compound	space group	theory	elongation of the equilibrium shape	flatness of the equilibrium shape	share of the equilibrium shape on its main form of face [%]	mean surface energy of the equilibrium shape [J/m²]	formation energy of a 5 nm particle [eV per atom]	sphericity of the equilibrium shape
orthorhombic Nb4GaC2	Cmcm, No. 63	DFT (r2SCAN)	1.05	1.05	48.1	2.31	-0.330	0.91